Crystal	System	Theory	Remark	Result
ClF$_3$ on the α-cristobalite SiO$_2$(101) facet with 4.9 Si–CH$_3$ moieties per nm²	molecular adsorption, coverage 0.61 nm⁻²	r2SCAN+rVV10	at best metastable, as a reacted form is lower in r2SCAN+rVV10	d$_{min}$(Cl_ads···O_surf), nonbonded 2.51 angstrom; largest Cl-F bond length change, adsorbed minus free molecule 0.027 angstrom
Cl$_2$ on TiN(111) with θ(O) = 1 ML in the next N lattice positions and θ(H) = 1/3 ML on top of the O	molecular adsorption, coverage 1.08 nm⁻²	r2SCAN+rVV10	an idealized termination; at best metastable, as a reacted form is lower in r2SCAN+rVV10	d$_{min}$(Cl_ads···O_surf), nonbonded 2.42 angstrom; largest Δd(Cl-Cl) on adsorption 0.080 angstrom